DFT results

DFT (PBE) gives alpha-Zr [P63/mmc] (remark: without LO-TO splitting) a maximum zone-center phonon frequency (no LO-TO splitting) of 153 1/cm.